Calculations on La$_4$CuCrO$_8$ in P4/mmm, tetragonal with PBE+U yield a highest spin moment of any atom of 3.560 Bohr magnetons.
With PBE+U, we obtain for CuCr$_2$Se$_2$O$_{10}$ in C2/m, monoclinic a highest spin moment of any atom of 2.740 Bohr magnetons.
With HSEsol, we obtain for GdGa$_3$O$_6$ in C2/m, monoclinic a highest spin moment of any atom of 6.865 Bohr magnetons.
Calculations on Y$_2$Mn$_2$O$_7$ in Fd-3m, cubic (ε$_{biax}$ = +1.5% in the (001) plane, all other strains zero) with PBEsol yield a highest spin moment of any atom of 2.801 Bohr magnetons, an energy difference ΔE with respect to the unstrained lattice of 6.739 meV/atom and an average in-plane stress (tensile positive) of 6.885 GPa.
With LAK, we obtain for HfVO4 in P21/c a highest spin moment of any atom of 1.011 Bohr magnetons.
Calculations on VInP2Cl2 in No. 6 (-0.5% isotropic strain within the (100) plane) with LDA yield a highest spin moment of any atom of 2.090 Bohr magnetons.
With PBE+U, we obtain for Cu$_4$FeAs$_2$O$_{10}$ in P-1, triclinic a highest spin moment of any atom of 4.230 Bohr magnetons.
With rVV10, we obtain for MnZnCl2Br2 in C2/m (on the lattice of MnNiCl2Br2) a highest spin moment of any atom of 4.309 Bohr magnetons.